{"formula": "BiSb3S3Te3", "case": "neutral vacancy on the sulfur sublattice (VS) (next to 2 Bi and 1 Sb) in a sheet, 20-atom supercell", "xc": "HSE06@PBE", "calculated maximum bandgap in the neighbourhood of the Fermi energy [eV]": 0.907, "calculated occupied-unoccupied gap [eV]": 0.907}
{"formula": "PbCdSeTe (11-20)", "sg": "R3m", "case": "6.4 Å thin film", "xc": "r2SCAN+rVV10", "ionization energy [eV]": 5.14}
{"formula": "Y3In2N5", "sg": "R-3m", "case": "indium-site lead (PbIn), on 1 of 6 sublattice sites", "xc": "DFT-r2SCAN", "net spin magnetic moment per cell [μ_B]": 1, "maximum local spin moment [μ_B]": 0.155}
{"formula": "NbP (niobium phosphide)", "sg": "I41md", "case": "phosphorus-site tin (SnP), on 1 of 18 sublattice sites", "xc": "DFT-PBEsol", "a-axis lattice constant [Å]": 3.347, "c lattice constant [Å]": 11.30, "average distance from the impurity site to the 6 nearest atoms [Å]": 2.672, "volume change per atom [%]": 1.724}
{"formula": "ordered Sn0.2Si0.8C", "sg": "Cm", "case": "neutral vacancy on the carbon sublattice (VC) (site 3 of 5), 30-atom supercell, referenced to the pure elements", "xc": "PET-OMat-S (machine-learned potential)", "defect formation energy [eV]": 3.72}
{"formula": "ordered NiAs0.5Sb0.5 (11-20)", "sg": "P-6m2", "case": "9.4 Å thin film", "xc": "DFT-PBEsol", "density of states within about 0.2 eV of the Fermi energy [states/eV per atom]": 0.637}
{"formula": "vacancy-ordered double perovskite Cs2WCl6", "sg": "Fm-3m", "case": "(111) surface, 12.2 Å film", "xc": "DFT-PBE", "surface energy [J/m2]": 0.06}
{"formula": "ordered In0.25Ga0.75S", "sg": "P3m1", "case": "gallium-site silicon (SiGa) (site 1 of 3), on 1 of 12 sublattice sites", "xc": "PBE+D3(BJ)", "substitution energy [eV]": 1.65}
{"formula": "HfSnS4", "sg": "P3m1", "case": "sulfur-site chlorine (ClS) (site 2 of 4), on 1 of 16 sublattice sites", "xc": "PBE+D3(BJ)", "substitution energy [eV]": -0.19}
{"formula": "ordered Mg0.75Zn0.25Se", "sg": "R-3m", "case": "neutral magnesium-on-zinc antisite defect (MgZn), 32-atom supercell", "xc": "DFT-PBE", "calculated maximum bandgap in the neighbourhood of the Fermi energy [eV]": 0.926, "calculated occupied-unoccupied gap [eV]": 0.926}
{"formula": "CoAgCu2", "sg": "P-6m2", "case": "(11-20) surface, 5.2 Å film", "xc": "DFT-PBEsol", "average nearest-neighbor distance ⟨dNN⟩ [Å]": 2.421, "film thickness (nucleus to nucleus) [Å]": 4.364, "minimum interatomic distance [Å]": 2.225}
{"formula": "PbF2", "sg": "Fm-3m", "case": "(111) surface, 3.5 Å film", "experiment": "bulk PbF2 (cubic, Fm-3m): band gap 5.0 eV", "xc": "DFT (LDA)", "calculated band gap [eV]": 3.54}